Relaxed structures from a DFT study of Ni on Bi's site in BiSbTe3 (P2/m)

They can include metastable forms and reference structures, such as a clean host or a free molecule. Learned potentials proposed many of the starting structures, and made any amorphous part.

A periodic cell (Bi19NiSb20Te60, charge -3), relaxed in r2SCAN+rVV10:
100
Lattice="10.0357 4.3389 -10.3972 -2.5098 13.0166 10.3928 12.5419 4.3389 10.384" pbc="T T T"
Te 11.34 6.315 -6.67
Te 7.549 4.367 -6.611
Te 9.971 4.353 -3.681
Te 6.34 6.524 -3.725
Te 13.864 6.521 -3.749
Te 9.96 8.684 -3.69
Bi 12.547 8.728 -2.07
Sb 8.732 6.52 -1.972
Sb 16.349 6.536 -1.964
Sb 8.771 10.874 -1.984
Bi 4.98 4.259 -1.938
Te 3.751 2.119 -0.033
Te 7.536 4.348 -0.017
Te 3.756 6.495 0.006
Te 11.292 6.531 0.034
Te 7.518 8.678 0.025
Te 15.041 8.701 0.025
Te 11.279 10.864 0.032
Te 7.531 13.048 0.015
Bi 2.49 4.197 2.028
Bi 10.012 4.346 2.023
Sb 6.281 6.487 1.989
Sb 13.797 6.517 1.994
Bi 2.49 8.643 2.037
Bi 10.008 8.723 2.045
Bi 17.535 8.695 2.02
Sb 13.801 10.9 1.989
Bi 17.584 13.04 2.047
Bi 10.009 13.163 2.021
Sb 21.513 10.696 2.101
Sb 6.268 10.9 2.064
Sb 13.758 15.299 2.059
Sb 6.465 15.356 2.132
Ni 8.158 17.355 2.251
Te 12.504 17.367 3.605
Te 5.062 4.3 3.698
Te 1.204 6.441 3.743
Te 5.082 8.655 3.691
Te 12.607 8.716 3.693
Te 12.591 13.082 3.699
Te 20.104 13.086 3.734
Te 16.24 15.211 3.748
Te 8.83 15.394 3.741
Te 8.701 6.514 3.758
Te 16.244 6.534 3.765
Te 8.72 10.922 3.762
Te 16.244 10.887 3.754
Te 5.05 12.967 3.768
Te 11.361 6.505 6.638
Te 3.826 10.816 6.646
Te 11.361 10.851 6.639
Te 3.831 15.19 6.641
Te 7.466 4.331 6.732
Te 3.823 6.529 6.655
Te -0.043 8.632 6.698
Te 7.457 8.675 6.705
Te 15.015 8.728 6.673
Te 7.468 13.031 6.691
Te 14.991 13.048 6.711
Te 11.373 15.217 6.653
Te 18.872 15.21 6.662
Te 14.986 17.375 6.712
Bi 10.058 4.346 8.396
Sb 6.253 6.538 8.449
Sb 13.832 6.533 8.412
Bi 10.045 8.657 8.363
Sb -1.216 10.815 8.427
Sb 13.789 10.821 8.405
Sb 6.264 10.854 8.405
Bi 2.518 13.005 8.353
Bi 10.055 13.034 8.355
Bi 17.572 13.003 8.37
Sb 6.267 15.208 8.395
Sb 13.799 15.192 8.421
Bi 10.063 17.408 8.373
Bi 17.563 17.378 8.368
Bi 2.487 8.755 8.462
Te -2.371 13.028 10.244
Te 8.774 6.516 10.377
Te 5.034 8.687 10.381
Te 12.56 8.664 10.361
Te 1.238 10.905 10.379
Te 8.788 10.856 10.38
Te 5.026 13.022 10.382
Te 12.549 13.03 10.382
Te 8.782 15.198 10.391
Te 16.302 15.197 10.421
Te 12.541 17.373 10.417
Te 16.29 19.551 10.395
Sb 11.289 10.799 12.44
Bi 7.512 13.026 12.416
Sb 11.314 15.186 12.371
Sb 3.719 15.097 12.462
Bi 15.083 17.359 12.456
Te 10.109 13.024 14.075
Te 6.205 15.189 14.146
Te 13.726 15.174 14.141
Te 10.095 17.36 14.081
Te 8.855 15.185 17.048
Te 12.489 17.344 17.072

A periodic cell (Bi19NiSb20Te60, charge -2, atomic moments summing to 1 μB), relaxed in r2SCAN+rVV10 with forces of up to 0.16 eV/Å left:
100
Lattice="10.0357 4.3389 -10.3972 -2.5098 13.0166 10.3928 12.5419 4.3389 10.384" pbc="T T T"
Te 11.421 6.205 -6.921
Te 7.632 4.343 -6.716
Te 13.85 6.53 -3.767
Te 9.974 4.345 -3.7
Te 6.306 6.445 -3.708
Te 9.969 8.647 -3.706
Sb 8.737 6.481 -1.992
Sb 16.327 6.556 -2.017
Bi 12.544 8.705 -2.043
Sb 8.776 10.831 -2.017
Bi 4.961 4.228 -1.91
Te 7.526 4.343 -0.004
Te 3.757 6.504 -0.006
Te 11.289 6.52 0.021
Te 7.524 8.676 0.005
Te 15.05 8.697 0.005
Te 11.29 10.859 0.001
Te 7.519 13.004 -0.027
Te 3.673 2.002 0.103
Te 11.193 15.37 0.112
Bi 2.508 4.255 2.031
Bi 10.012 4.338 2.031
Sb 6.277 6.494 1.997
Sb 13.808 6.519 1.981
Bi 2.492 8.658 2.038
Bi 10.018 8.706 2.041
Bi 17.571 8.681 2.008
Sb 21.441 10.793 1.97
Sb 6.289 10.862 2
Sb 13.812 10.88 1.985
Bi 17.574 13.026 2.037
Bi 10.017 13.101 2.018
Sb 6.371 15.221 1.989
Sb 13.764 15.255 2.006
Ni 10.183 17.331 2.092
Te 8.879 15.479 3.468
Te 12.371 17.378 3.495
Te 5.071 4.333 3.707
Te 16.256 6.523 3.742
Te 5.08 8.68 3.691
Te 12.615 8.706 3.687
Te 16.25 10.857 3.745
Te 20.182 12.985 3.678
Te 5.122 13.052 3.684
Te 12.594 13.064 3.685
Te 1.19 6.474 3.76
Te 8.704 6.519 3.758
Te 8.71 10.896 3.757
Te 16.226 15.208 3.751
Te 11.365 6.508 6.635
Te 11.357 10.859 6.629
Te 11.352 15.209 6.631
Te 18.882 15.163 6.62
Te 7.47 4.355 6.731
Te 3.789 6.571 6.69
Te -0.054 8.686 6.729
Te 7.454 8.684 6.699
Te 14.991 8.667 6.711
Te 3.826 10.853 6.655
Te 7.475 13.049 6.683
Te 14.986 13.025 6.69
Te 3.822 15.19 6.656
Te 14.955 17.367 6.669
Bi 17.564 17.355 8.325
Bi 10.166 4.349 8.447
Sb 6.271 6.525 8.423
Sb 13.801 6.494 8.421
Bi 10.052 8.675 8.351
Sb 13.792 10.842 8.389
Sb -1.253 10.855 8.427
Sb 6.265 10.867 8.397
Bi 2.513 13.018 8.386
Bi 10.05 13.039 8.353
Bi 17.572 12.985 8.359
Sb 6.265 15.204 8.386
Sb 13.787 15.205 8.382
Bi 10.057 17.398 8.355
Bi 2.492 8.758 8.456
Te 8.777 6.522 10.375
Te 5.034 8.706 10.397
Te 12.55 8.685 10.367
Te 8.785 10.856 10.386
Te -2.415 13.019 10.409
Te 5.023 13.033 10.389
Te 12.546 13.022 10.383
Te 8.783 15.199 10.393
Te 16.304 15.184 10.388
Te 12.544 17.363 10.404
Te 16.289 19.526 10.356
Sb 11.313 10.829 12.404
Bi 7.516 13.021 12.428
Sb 3.734 15.144 12.427
Sb 11.312 15.197 12.367
Bi 15.071 17.365 12.409
Te 10.107 13.017 14.081
Te 13.739 15.194 14.133
Te 10.1 17.365 14.073
Te 6.185 15.182 14.157
Te 8.854 15.187 17.032
Te 12.481 17.352 17.085

A periodic cell (Bi19NiSb20Te60, atomic moments summing to 0.9 μB), relaxed in r2SCAN+rVV10:
100
Lattice="10.0357 4.3389 -10.3972 -2.5098 13.0166 10.3928 12.5419 4.3389 10.384" pbc="T T T"
Te 11.465 6.11 -7.044
Te 7.63 4.333 -6.752
Te 13.85 6.52 -3.767
Te 9.972 4.344 -3.687
Te 6.317 6.456 -3.727
Te 9.979 8.614 -3.714
Bi 5.026 4.323 -2.03
Sb 8.774 6.482 -1.965
Sb 16.297 6.534 -2.032
Bi 12.538 8.669 -2.029
Sb 8.77 10.833 -2.028
Te 7.527 13.001 -0.059
Te 7.508 4.334 0.001
Te 3.76 6.493 -0.01
Te 11.281 6.516 0.01
Te 7.528 8.679 -0.006
Te 15.055 8.694 -0.008
Te 11.292 10.869 -0.021
Te 3.622 1.931 0.16
Te 11.142 15.447 0.161
Ni 10.11 17.36 1.745
Sb 21.4 10.796 1.914
Sb 6.344 15.243 1.907
Bi 2.514 4.289 1.988
Bi 9.998 4.325 2.042
Sb 6.279 6.509 1.994
Sb 13.816 6.513 1.992
Bi 2.491 8.661 2.036
Bi 10.014 8.709 2.036
Bi 17.557 8.682 2.007
Sb 6.294 10.87 1.999
Sb 13.812 10.866 1.981
Bi 17.556 13.032 2.023
Bi 10.041 13.071 1.972
Sb 13.762 15.234 1.991
Te 8.957 15.588 3.337
Te 12.302 17.362 3.439
Te 5.065 4.338 3.683
Te 16.252 6.519 3.741
Te 5.084 8.699 3.687
Te 12.612 8.703 3.679
Te 16.241 10.855 3.736
Te 12.595 13.049 3.668
Te 20.181 12.968 3.661
Te 5.143 13.069 3.665
Te 16.214 15.204 3.75
Te 1.178 6.469 3.753
Te 8.706 6.525 3.753
Te 8.713 10.908 3.751
Te 11.356 6.512 6.614
Te 3.831 10.861 6.622
Te 11.355 10.864 6.618
Te 3.835 15.187 6.633
Te 11.356 15.201 6.631
Te 18.88 15.156 6.603
Te 7.449 4.353 6.699
Te 3.799 6.547 6.657
Te -0.064 8.667 6.687
Te 7.452 8.685 6.688
Te 14.99 8.677 6.686
Te 14.983 13.022 6.688
Te 7.484 13.061 6.676
Te 14.947 17.361 6.662
Bi 2.523 8.693 8.342
Bi 10.044 8.696 8.338
Bi 2.518 13.022 8.349
Bi 17.557 17.349 8.317
Bi 10.096 4.344 8.375
Sb 6.274 6.526 8.418
Sb 13.775 6.509 8.363
Sb -1.275 10.853 8.376
Sb 6.269 10.863 8.384
Sb 13.781 10.856 8.381
Bi 10.049 13.037 8.35
Bi 17.563 13.02 8.365
Sb 6.27 15.194 8.396
Sb 13.777 15.198 8.387
Bi 10.049 17.367 8.361
Te 8.777 6.518 10.366
Te 5.021 8.708 10.374
Te 12.542 8.677 10.353
Te 8.775 10.853 10.375
Te -2.433 13.015 10.361
Te 5.014 13.026 10.376
Te 12.545 13.014 10.385
Te 8.776 15.193 10.392
Te 16.306 15.184 10.378
Te 12.552 17.361 10.399
Te 16.306 19.524 10.352
Sb 11.308 10.83 12.389
Bi 7.503 13.017 12.424
Sb 3.719 15.147 12.396
Sb 11.309 15.192 12.372
Bi 15.07 17.366 12.416
Te 10.099 13.007 14.071
Te 13.736 15.191 14.13
Te 10.098 17.362 14.069
Te 6.172 15.17 14.156
Te 8.847 15.182 17.006
Te 12.478 17.355 17.059

A periodic cell (Bi19NiSb20Te60, charge -3), relaxed in r2SCAN+rVV10:
100
Lattice="10.0357 4.3389 -10.3972 -2.5098 13.0166 10.3928 12.5419 4.3389 10.384" pbc="T T T"
Ni 10.035 4.366 -7.943
Te 11.228 6.343 -6.714
Te 7.674 4.366 -6.648
Te 9.973 4.362 -3.671
Te 6.34 6.524 -3.727
Te 13.836 6.544 -3.747
Te 9.972 8.694 -3.678
Sb 8.727 6.51 -1.977
Sb 16.325 6.57 -1.99
Bi 12.54 8.737 -2.033
Sb 8.761 10.857 -1.994
Bi 4.964 4.263 -1.932
Te 3.746 2.128 -0.027
Te 7.53 4.345 -0.016
Te 3.745 6.499 -0.001
Te 11.286 6.53 0.04
Te 7.511 8.672 0.025
Te 15.051 8.705 0.035
Te 11.264 10.87 0.035
Te 7.526 13.014 0.002
Bi 2.469 4.183 2.03
Bi 10.005 4.347 2.027
Sb 6.27 6.47 1.985
Sb 13.8 6.527 1.993
Bi 2.473 8.637 2.029
Bi 10.005 8.721 2.047
Bi 17.586 8.7 2.03
Sb 6.258 10.854 2.049
Sb 13.797 10.904 1.982
Sb 21.395 10.927 2.032
Bi 17.543 13.065 2.049
Bi 9.989 13.189 2.04
Sb 6.334 15.156 2.07
Sb 13.729 15.304 2.054
Te 12.441 17.364 3.58
Te 5.037 4.283 3.696
Te 1.194 6.439 3.742
Te 5.061 8.626 3.682
Te 12.599 8.703 3.687
Te 16.245 10.879 3.743
Te 12.571 13.078 3.696
Te 16.214 15.222 3.75
Te 8.706 15.384 3.69
Te 8.69 6.501 3.752
Te 16.252 6.529 3.76
Te 8.705 10.907 3.754
Te 5.006 12.896 3.785
Te 20.069 13.135 3.766
Te 11.342 10.873 6.64
Te 3.818 15.203 6.646
Te 7.469 4.357 6.75
Te 3.809 6.539 6.671
Te 11.35 6.517 6.657
Te -0.067 8.664 6.72
Te 7.444 8.69 6.709
Te 15.004 8.739 6.686
Te 3.803 10.829 6.658
Te 7.454 13.04 6.705
Te 14.99 13.078 6.705
Te 11.351 15.234 6.659
Te 18.859 15.217 6.657
Te 14.974 17.396 6.711
Sb 6.239 6.536 8.437
Sb 13.807 6.535 8.426
Bi 10.031 8.677 8.362
Sb 13.788 10.849 8.388
Sb 6.248 10.855 8.412
Bi 2.509 13.015 8.358
Bi 10.037 13.044 8.362
Bi 17.563 12.993 8.368
Sb 6.252 15.208 8.398
Sb 13.786 15.213 8.415
Bi 10.053 17.415 8.381
Bi 17.55 17.372 8.372
Bi 10.119 4.357 8.467
Bi 2.461 8.757 8.476
Sb -1.244 10.833 8.451
Te 12.555 8.721 10.346
Te -2.389 13.051 10.315
Te 8.755 6.538 10.394
Te 5.011 8.692 10.392
Te 1.22 10.911 10.39
Te 8.771 10.867 10.384
Te 5.01 13.023 10.385
Te 12.534 13.036 10.381
Te 8.768 15.2 10.392
Te 16.288 15.19 10.414
Te 12.531 17.374 10.421
Te 16.266 19.546 10.396
Sb 11.274 10.85 12.445
Bi 7.495 13.042 12.418
Sb 11.295 15.202 12.363
Bi 15.051 17.345 12.45
Sb 3.699 15.092 12.463
Te 10.083 13.036 14.082
Te 6.189 15.183 14.147
Te 13.708 15.155 14.135
Te 10.085 17.351 14.077
Te 8.842 15.207 17.076
Te 12.464 17.366 17.101

A periodic cell (Bi19NiSb20Te60, charge -3), relaxed in r2SCAN+rVV10:
100
Lattice="10.0357 4.3389 -10.3972 -2.5098 13.0166 10.3928 12.5419 4.3389 10.384" pbc="T T T"
Te 11.342 6.297 -6.689
Te 7.541 4.363 -6.624
Te 13.855 6.543 -3.759
Te 9.972 4.375 -3.681
Te 6.344 6.536 -3.717
Te 9.96 8.708 -3.681
Bi 12.545 8.741 -2.073
Sb 8.722 6.528 -1.967
Sb 16.348 6.549 -1.978
Sb 8.763 10.886 -1.987
Bi 4.969 4.266 -1.924
Te 3.745 2.126 -0.027
Te 7.535 4.356 -0.016
Te 3.75 6.497 0.008
Te 11.289 6.535 0.033
Te 7.509 8.676 0.029
Te 15.037 8.704 0.017
Te 11.27 10.871 0.029
Te 7.523 13.05 0.023
Bi 2.485 4.2 2.026
Bi 10.015 4.356 2.019
Sb 6.278 6.488 1.98
Sb 13.788 6.516 1.983
Bi 2.481 8.642 2.035
Bi 10.007 8.723 2.042
Bi 17.524 8.691 2.012
Sb 13.794 10.897 1.973
Bi 17.579 13.046 2.036
Bi 10.007 13.163 2.02
Sb 13.756 15.301 2.045
Sb 21.498 10.704 2.094
Sb 6.256 10.889 2.067
Sb 6.434 15.333 2.13
Ni 8.09 17.33 2.27
Te 12.491 17.356 3.589
Te 5.052 4.287 3.694
Te 1.194 6.431 3.749
Te 5.07 8.637 3.688
Te 12.604 8.708 3.681
Te 16.233 10.88 3.735
Te 12.593 13.068 3.681
Te 20.094 13.087 3.734
Te 16.233 15.208 3.733
Te 8.805 15.369 3.745
Te 8.694 6.508 3.752
Te 16.232 6.526 3.754
Te 8.711 10.909 3.759
Te 5.03 12.941 3.777
Te 11.354 10.873 6.649
Te 7.463 4.35 6.729
Te 3.818 6.548 6.658
Te 11.359 6.528 6.658
Te -0.054 8.655 6.711
Te 7.454 8.695 6.713
Te 15.011 8.747 6.684
Te 3.819 10.84 6.663
Te 7.463 13.049 6.7
Te 14.993 13.072 6.715
Te 3.825 15.212 6.654
Te 11.375 15.232 6.661
Te 18.868 15.22 6.666
Te 14.989 17.394 6.715
Bi 10.052 4.353 8.409
Sb 13.824 6.558 8.435
Bi 10.036 8.668 8.371
Sb 13.783 10.833 8.409
Sb 6.26 10.871 8.416
Bi 2.509 13.022 8.36
Bi 10.048 13.047 8.356
Bi 17.566 13.006 8.374
Sb 6.266 15.223 8.396
Sb 13.796 15.198 8.429
Bi 10.062 17.422 8.365
Bi 17.559 17.379 8.373
Sb 6.248 6.549 8.454
Bi 2.477 8.769 8.473
Sb -1.223 10.822 8.458
Te -2.381 13.049 10.252
Te 8.767 6.522 10.382
Te 5.025 8.692 10.375
Te 12.551 8.684 10.364
Te 1.228 10.913 10.394
Te 8.785 10.867 10.381
Te 5.022 13.033 10.38
Te 12.545 13.041 10.383
Te 8.781 15.211 10.388
Te 16.299 15.194 10.427
Te 12.534 17.376 10.417
Te 16.28 19.552 10.39
Bi 7.509 13.038 12.406
Sb 11.308 15.195 12.362
Sb 11.275 10.81 12.457
Sb 3.718 15.098 12.468
Bi 15.075 17.355 12.456
Te 10.093 13.024 14.077
Te 6.2 15.184 14.142
Te 13.714 15.164 14.134
Te 10.09 17.355 14.076
Te 8.857 15.202 17.074
Te 12.481 17.365 17.104

A periodic cell (Bi9NiSb10Te30, charge -3), relaxed in r2SCAN+rVV10:
50
Lattice="-7.5259 8.6777 0.0044 5.0161 4.3389 10.3884 2.5098 8.6777 -10.3928" pbc="T T T"
Sb 1.383 10.866 -8.311
Bi -2.484 13.158 -8.314
Te -3.592 15.471 -6.831
Te 0.128 8.673 -6.718
Te 3.729 10.845 -6.624
Te 0.084 12.958 -6.648
Te -1.225 6.517 -3.751
Te -1.225 10.879 -3.768
Te 2.408 8.673 -3.709
Te 2.406 13.031 -3.684
Te -5.111 13.056 -3.684
Te -1.212 15.178 -3.732
Sb 1.211 6.514 -1.971
Bi -2.534 8.732 -2.021
Sb -6.338 10.901 -1.976
Sb 1.255 10.853 -1.985
Sb 1.254 15.134 -1.998
Bi -2.503 17.315 -2.035
Bi -2.564 12.939 -1.93
Bi 5.083 13.026 -1.942
Te -3.912 6.598 -0.173
Te 0.011 4.334 -0.042
Te 3.751 6.517 -0.006
Te -7.488 8.688 -0.036
Te -0.027 8.668 -0.004
Te -3.797 10.818 0.009
Te 3.756 10.86 -0.018
Te 0.018 13.017 -0.015
Te 3.762 15.189 -0.025
Te -0.005 17.363 0.004
Sb 6.443 10.928 1.923
Sb -1.368 10.801 1.966
Bi 2.498 13.034 2.015
Sb -1.223 15.229 1.994
Bi 2.417 4.322 2.15
Sb -1.507 6.6 2.078
Bi 2.471 8.669 2.075
Ni -3.994 7.217 2.209
Te 5.167 8.712 3.648
Te -2.622 8.719 3.669
Te 1.186 10.848 3.736
Te -2.443 12.963 3.682
Te 1.277 6.541 3.835
Te 1.195 15.194 3.761
Te 3.826 6.527 6.633
Te -3.811 10.855 6.585
Te -0.094 8.69 6.687
Te -0.102 13.022 6.672
Sb -1.348 10.864 8.331
Bi 2.475 8.695 8.392

A periodic cell (Bi19NiSb20Te60, charge -3), relaxed in r2SCAN+rVV10:
100
Lattice="10.0357 4.3389 -10.3972 -2.5098 13.0166 10.3928 12.5419 4.3389 10.384" pbc="T T T"
Te 7.653 4.338 -6.702
Te 11.249 6.428 -6.671
Te 9.989 4.349 -3.683
Te 6.335 6.499 -3.725
Te 13.842 6.52 -3.729
Te 9.983 8.695 -3.69
Sb 8.746 6.493 -2.007
Sb 16.322 6.542 -2.013
Bi 12.542 8.712 -2.01
Sb 8.781 10.835 -2.016
Bi 4.962 4.253 -1.935
Te 0.04 0.023 -0.029
Te 3.702 2.133 -0.023
Te 7.514 4.341 -0.013
Te 3.747 6.503 -0.001
Te 11.291 6.495 0.023
Te 7.532 8.671 0.01
Te 15.062 8.665 0.017
Te 11.289 10.852 0.011
Te 7.539 13.029 -0.003
Te 15.027 13.025 -0.009
Bi 9.98 4.309 2.028
Sb 6.254 6.484 1.985
Sb 13.807 6.496 1.978
Bi 2.489 8.667 2.029
Bi 10.012 8.697 2.033
Bi 17.599 8.681 2.016
Sb 13.814 10.849 1.974
Sb 6.314 10.872 2.01
Sb 6.451 15.258 1.959
Bi 2.432 4.239 2.109
Sb 21.451 10.843 2.067
Bi 17.522 13.061 2.057
Bi 10.056 13.173 2.09
Sb 13.52 15.282 2.076
Ni 11 15.891 2.201
Te 8.91 15.454 3.602
Te 5.049 4.299 3.69
Te 8.688 6.489 3.743
Te 16.263 6.506 3.735
Te 5.073 8.66 3.678
Te 12.611 8.666 3.675
Te 16.248 10.841 3.737
Te 12.617 12.968 3.734
Te 20.137 13.008 3.675
Te 5.149 13.057 3.667
Te 12.38 17.382 3.664
Te 1.172 6.504 3.754
Te 8.716 10.851 3.759
Te 16.268 15.169 3.802
Te 11.329 6.53 6.636
Te 3.803 10.86 6.64
Te 3.831 15.231 6.624
Te 18.895 15.181 6.646
Te 7.448 4.349 6.735
Te 3.817 6.508 6.657
Te -0.086 8.695 6.712
Te 7.442 8.68 6.722
Te 14.971 8.699 6.704
Te 11.344 10.852 6.657
Te 7.45 13.034 6.708
Te 14.998 13.037 6.714
Te 11.36 15.193 6.663
Te 14.977 17.358 6.702
Bi 17.583 17.36 8.344
Bi 10.105 4.353 8.432
Sb 13.762 6.511 8.39
Bi 2.505 8.677 8.375
Bi 10.023 8.677 8.39
Sb 6.217 10.838 8.4
Sb 13.783 10.848 8.411
Sb -1.346 10.871 8.4
Bi 10.027 13.023 8.374
Bi 17.579 12.977 8.374
Bi 2.484 13.055 8.361
Sb 6.225 15.179 8.406
Sb 13.795 15.202 8.412
Bi 10.041 17.367 8.386
Sb 6.259 6.531 8.466
Te 1.135 10.923 10.224
Te 8.769 6.513 10.381
Te 12.541 8.69 10.371
Te 8.757 10.853 10.389
Te 4.968 13.017 10.378
Te 12.534 13.017 10.388
Te 8.762 15.178 10.392
Te 16.312 15.189 10.393
Te 12.551 17.35 10.409
Te 16.313 19.526 10.379
Sb 11.28 10.844 12.393
Sb 3.642 15.109 12.374
Sb 11.287 15.181 12.363
Bi 15.089 17.357 12.416
Bi 7.445 12.978 12.464
Te 10.078 13.009 14.066
Te 6.109 15.156 14.123
Te 13.727 15.18 14.126
Te 10.07 17.33 14.064
Te 8.771 15.198 16.984
Te 12.44 17.374 17.064

A periodic cell (Bi9NiSb10Te30, net moment 1 μB), relaxed in HSE06 with forces of up to 0.12 eV/Å left:
50
Lattice="-7.5259 8.6777 0.0044 5.0161 4.3389 10.3884 2.5098 8.6777 -10.3928" pbc="T T T"
Sb 1.36 10.829 -8.412
Bi -2.483 13.099 -8.346
Te -3.665 15.432 -6.926
Te 0.136 8.675 -6.738
Te 0.128 13.007 -6.705
Te -1.187 6.507 -3.729
Te 2.433 8.67 -3.668
Te -1.211 10.833 -3.724
Te 2.45 12.981 -3.668
Te -1.232 15.114 -3.67
Te -5.104 13.02 -3.644
Sb 1.26 6.496 -1.975
Bi -2.496 8.662 -2.019
Sb 1.271 10.819 -1.979
Sb -6.286 10.864 -1.959
Bi -2.511 12.954 -1.976
Bi 5.078 12.979 -1.958
Bi -2.492 17.308 -1.985
Sb 1.27 15.106 -1.949
Te 0.018 4.31 -0.043
Te -7.459 8.659 0.045
Te 0.012 8.666 0.009
Te 3.747 10.834 -0.005
Te 0.022 13.01 -0.002
Te -3.755 15.175 0.012
Te 3.748 15.164 -0.019
Te 0.015 17.321 0.027
Te -3.852 10.682 0.131
Te -3.872 6.678 0.163
Ni -4.949 8.665 1.852
Bi 2.49 4.268 2.028
Sb -1.293 6.557 2.04
Sb -1.284 10.815 2.047
Sb 6.379 10.901 1.974
Bi 2.5 13.03 2.045
Sb -1.22 15.213 2.031
Bi 2.499 8.661 2.078
Te 1.36 1.9 3.447
Te -2.656 8.667 3.484
Te 5.143 8.672 3.678
Te -2.445 12.965 3.694
Te 1.175 6.475 3.757
Te 1.189 10.819 3.763
Te 1.203 15.193 3.753
Te 3.795 6.538 6.69
Te -0.095 8.675 6.724
Te -3.67 10.82 6.679
Te -0.087 13.004 6.714
Bi 2.502 8.682 8.363
Sb -1.245 10.83 8.374

A periodic cell (Bi9NiSb10Te30, charge -1, net moment 2 μB), relaxed in HSE06:
50
Lattice="-7.5259 8.6777 0.0044 5.0161 4.3389 10.3884 2.5098 8.6777 -10.3928" pbc="T T T"
Sb 1.354 10.832 -8.427
Bi -2.486 13.093 -8.366
Te -3.649 15.466 -6.948
Te 0.133 8.676 -6.75
Te 0.118 13.013 -6.727
Te -1.208 6.503 -3.711
Te 2.424 8.679 -3.66
Te -1.213 10.845 -3.714
Te -1.218 15.123 -3.658
Te -5.111 13.035 -3.647
Te 2.459 12.991 -3.646
Sb 1.244 6.501 -1.979
Bi -2.509 8.676 -2.008
Sb 1.265 10.824 -1.978
Sb -6.312 10.86 -1.99
Bi -2.525 12.962 -1.962
Bi 5.063 12.987 -1.951
Bi -2.494 17.311 -1.983
Sb 1.265 15.129 -1.942
Te 0 4.334 -0.039
Te 0.002 8.676 0.004
Te 3.746 10.844 0.001
Te 0.013 13.01 -0.001
Te -3.759 15.184 0.007
Te 3.752 15.175 -0.008
Te 0.016 17.333 0.004
Te -3.859 6.65 0.09
Te -7.415 8.679 0.059
Te -3.84 10.716 0.096
Ni -4.995 8.687 1.817
Bi 2.472 4.301 2.018
Sb -1.32 6.548 1.989
Sb -1.32 10.818 1.986
Sb 6.369 10.906 1.968
Bi 2.493 13.027 2.032
Sb -1.232 15.21 2.009
Bi 2.482 8.681 2.063
Te -2.723 8.673 3.41
Te 1.359 1.917 3.457
Te 1.156 6.498 3.729
Te 5.145 8.682 3.657
Te 1.178 10.835 3.735
Te -2.449 12.979 3.659
Te 1.203 15.217 3.732
Te 3.779 6.534 6.697
Te -0.111 8.675 6.738
Te -3.694 10.831 6.693
Te -0.098 13.025 6.719
Bi 2.478 8.693 8.392
Sb -1.262 10.835 8.386

A periodic cell (Bi9NiSb10Te30, charge -2, net moment 1 μB), relaxed in HSE06 with forces of up to 0.14 eV/Å left:
50
Lattice="-7.5259 8.6777 0.0044 5.0161 4.3389 10.3884 2.5098 8.6777 -10.3928" pbc="T T T"
Te -4.999 17.33 -10.378
Sb 1.305 10.859 -8.406
Bi -2.479 13.126 -8.382
Te 0.117 8.704 -6.768
Te 0.09 13.03 -6.751
Te -3.716 15.342 -6.803
Te 3.708 10.783 -6.74
Te -1.208 6.504 -3.715
Te 2.43 8.681 -3.683
Te -1.236 10.843 -3.738
Te -5.13 12.983 -3.679
Te 2.415 12.999 -3.668
Te -1.234 15.133 -3.706
Sb -6.335 10.883 -2.086
Sb 1.211 6.519 -1.959
Bi -2.496 8.679 -2.033
Sb 1.283 10.859 -2.02
Sb 1.226 15.094 -2.018
Bi -2.487 17.291 -2.041
Bi -2.572 12.896 -1.925
Bi 5.15 13.029 -1.933
Te 0.028 4.308 -0.093
Te 0.016 8.634 -0.053
Te 0.018 13.016 -0.065
Te 3.739 15.185 -0.055
Te -3.819 6.544 -0.038
Te -3.771 10.793 0.034
Te 3.738 10.84 -0.024
Te -3.771 15.172 -0.014
Te -0.027 17.337 0.028
Sb 6.412 10.957 1.913
Bi 2.457 4.281 2.017
Sb -1.258 6.57 1.955
Bi 2.538 8.708 2.019
Sb -1.349 10.823 1.991
Bi 2.491 13.032 1.983
Sb -1.225 15.273 1.951
Ni -4.953 8.816 2.822
Te -2.495 8.642 3.562
Te 5.127 8.645 3.649
Te -2.468 12.915 3.645
Te 1.166 6.496 3.677
Te 1.227 10.857 3.696
Te 1.202 15.225 3.678
Te -3.725 10.824 6.644
Te 3.801 6.502 6.67
Te -0.082 8.693 6.687
Te -0.079 12.986 6.667
Sb -1.251 10.832 8.286
Bi 2.39 8.787 8.477

A periodic cell (Bi9NiSb10Te30, charge -3), relaxed in HSE06:
50
Lattice="-7.5259 8.6777 0.0044 5.0161 4.3389 10.3884 2.5098 8.6777 -10.3928" pbc="T T T"
Bi -2.474 13.18 -8.361
Sb 1.461 10.758 -8.322
Ni -4.409 17.433 -8.15
Te 0.092 8.704 -6.686
Te 3.788 10.72 -6.675
Te 0.02 13.154 -6.663
Te -3.69 15.41 -6.737
Te -1.181 6.483 -3.719
Te -1.218 10.844 -3.733
Te -5.093 13.063 -3.704
Te -1.187 15.199 -3.691
Te 2.443 8.698 -3.649
Te 2.418 12.994 -3.639
Sb 1.256 6.471 -1.989
Bi -2.474 8.674 -2.04
Sb -6.287 10.886 -2.007
Bi -2.544 12.923 -1.962
Bi 5.055 13.013 -1.999
Bi -2.451 17.304 -2.023
Sb 1.299 10.839 -1.932
Sb 1.273 15.159 -1.945
Te 0.06 4.293 -0.074
Te -3.774 6.518 -0.054
Te 0.022 8.655 -0.023
Te -3.723 10.813 -0.027
Te 3.726 10.857 0.004
Te 0.038 13.047 -0.05
Te -3.755 15.165 0.001
Te 3.751 15.195 -0.025
Te 0.02 17.354 -0.013
Bi 2.483 4.226 1.987
Bi 2.534 8.667 2.026
Sb -1.283 10.766 1.996
Bi 2.478 13.031 1.984
Sb -1.241 15.235 2.019
Sb -1.275 6.578 2.099
Sb 6.481 11.035 2.088
Te -2.428 8.697 3.581
Te -2.435 12.933 3.63
Te 1.214 6.447 3.695
Te 5.078 8.57 3.698
Te 1.256 10.848 3.704
Te 1.206 15.239 3.699
Te 3.834 6.465 6.674
Te -0.021 8.641 6.679
Te -3.692 10.828 6.68
Te -0.053 12.993 6.705
Bi 2.436 8.709 8.44
Sb -1.185 10.787 8.373
Te -2.395 13.001 10.218
